Task: estimate the LAK on r2SCAN geometries result for an In atom (bonded to 5 O; 2.84 Å from the defect) at interstitial H (charge +1; as a hydroxyl; nearest metals Zn at 2.4 Å, In at 2.6 Å, Zn at 2.6 Å, Ga at 2.7 Å and In at 2.8 Å) in amorphous oxide with a metal composition of In:Ga:Zn = 2:1:1 (remark: such values missed their lab check, which had only other elements; a learned potential made the glass; includes a lasting rearrangement of the glass).
Answer: ¹¹⁵In NMR quadrupolar coupling parameter C_Q -102 MHz

Q: What does LC-ωPBE-D3(BJ)/SMD//B3LYP-D4 give for the oxidation of the Ge–Ge bond in the germanium cluster model GeH2(GeH3)–GeH3 by peracetic acid in aqueous solution (concerted oxidation with 3 additional explicit waters, etchant concentration 1 mol L⁻¹) (remark: this method missed its lab check; the change with temperature is unreliable; B3LYP-D4 and ωB97M-V disagree, so the saddle may be misplaced; ωB97M-V's barriers for Ge and SiGe are far above those from measured etch rates)?
A: The log10 of the reaction rate per bond in 1/s from the Eyring equation at 80 °C with 1 M etchant is -15.7.